Simulation summary

| Formula | System | Theory | Remark | Spacing between the facing atomic planes of layers 1 and 2 (from the bottom) [Å] | Spacing between the facing atomic planes of layers 2 and 3 (from the bottom) [Å] | Spacing between the facing atomic planes of layers 3 and 4 (from the bottom) [Å] |
|---|---|---|---|---|---|---|
| AbA/CaC/AcA/CaC-stacked 4-layer MoSe₂ | bottom-up stacking notation, uppercase anions | DFT (LDA) | not checked against measurements | 3.045 | 3.053 | 3.047 |